1. Zn diffusion along the coincidence interface of Cu(111) with Si-terminated 3C-SiC(111), matched at 13:9 surface cells, rotated by 13.9°, SiC strained by -1.4% and -1.4%: r2SCAN (remark: this method missed its lab check; an idealized interface) activation energy including any defect formation (along [-101]) 1.61 eV, activation energy including any defect formation (along [1-21]) 1.61 eV, activation energy in the easiest direction minus the bulk's -0.30 eV, activation energy in the easiest direction minus the bulk's, plus the segregation energy -0.29 eV
2. O bulk diffusion in Ta (bcc): r2SCAN (remark: this method missed its lab check) activation energy including any defect formation 1.07 eV
3. tantalum diffusion along the Σ=5 (001) twist boundary of face-centred cubic Rh: RPBE (remark: the same calculation in r2SCAN missed its lab check) activation energy including any defect formation (along [310]) 1.80 eV, activation energy including any defect formation (along [-130]) 1.80 eV
4. GB diffusion of Ru in fcc Ir, Σ9 (221)[1-10] symmetric tilt boundary: PBEsol (remark: the same calculation in r2SCAN missed its lab check) activation energy including any defect formation (along [1-10]) 3.17 eV, activation energy including any defect formation (along [11-4]) 3.36 eV
5. grain-boundary diffusion of Ta along the (10-13)[1-210] symmetric tilt boundary of hcp Ru: PBEsol (remark: the same calculation in r2SCAN missed its lab check) activation energy including any defect formation (along [1-210]) 3.67 eV, activation energy including any defect formation (along [30-3-2]) 5.35 eV, activation energy in the easiest direction minus the bulk's -1.69 eV, activation energy in the easiest direction minus the bulk's, plus the segregation energy -2.29 eV
6. C diffusion along the coincidence interface of Cu(111) with N-terminated wurtzite AlN(000-1), matched at 13:9 surface cells, rotated by 13.9°, AlN strained by -2.2% and -2.2%: PBEsol (remark: the same calculation in r2SCAN missed its lab check; an idealized interface; the cell's two interfaces act on each other across the thin layer) activation energy including any defect formation (along [-101]) 0.67 eV, activation energy including any defect formation (along [1-21]) 0.67 eV, activation energy in the easiest direction minus the bulk's -0.53 eV, activation energy in the easiest direction minus the bulk's, plus the segregation energy -1.10 eV
7. Co diffusion along the fcc Cu Σ3[1-10](111) STGB: PBEsol (remark: the same calculation in r2SCAN missed its lab check) activation energy including any defect formation (along [1-10]) 2.36 eV, activation energy including any defect formation (along [11-2]) 2.36 eV, activation energy in the easiest direction minus the bulk's 0.00 eV, activation energy in the easiest direction minus the bulk's, plus the segregation energy 0.01 eV
8. Si diffusion along the Σ11 (332)[1-10] symmetric tilt grain boundary in bcc Mo: RPBE (remark: the same calculation in r2SCAN missed its lab check) activation energy including any defect formation (along [1-10]) 2.87 eV, activation energy including any defect formation (along [11-3]) 2.38 eV, activation energy in the easiest direction minus the bulk's -1.41 eV, activation energy in the easiest direction minus the bulk's, plus the segregation energy -1.98 eV
9. Al diffusion along the coincidence-site-lattice interface between Mo(110) and Ta-terminated WC-structured TaN(0001), matched at 15:14 surface cells, rotated by 0.4°, TaN strained by 1.4% and -0.7%: PBEsol (remark: the same calculation in r2SCAN missed its lab check; an idealized interface) activation energy including any defect formation (along [-111]) 4.57 eV, activation energy including any defect formation (along [1-12]) 4.23 eV, activation energy in the easiest direction minus the bulk's -0.04 eV, activation energy in the easiest direction minus the bulk's, plus the segregation energy -0.18 eV
10. As interface diffusion at the Rh(111) ∥ α-Al2O3(0001) CSL interface (Al-terminated), matched at 3:1 surface cells, rotated by 30°, Al2O3 strained by -2.2% and -2.2%: RPBE (remark: the same calculation in r2SCAN missed its lab check; an idealized interface; the cell's two interfaces act on each other across the thin layer) activation energy including any defect formation (along [-101]) 1.27 eV, activation energy including any defect formation (along [1-21]) 1.27 eV, activation energy in the easiest direction minus the bulk's -1.28 eV, activation energy in the easiest direction minus the bulk's, plus the segregation energy -1.87 eV
11. Si diffusion along the Σ11 (113)[1-10] symmetric tilt grain boundary in fcc Al: RPBE (remark: the same calculation in r2SCAN missed its lab check) activation energy including any defect formation (along [1-10]) 0.84 eV, activation energy including any defect formation (along [33-2]) 1.12 eV, activation energy in the easiest direction minus the bulk's -0.27 eV, activation energy in the easiest direction minus the bulk's, plus the segregation energy -0.38 eV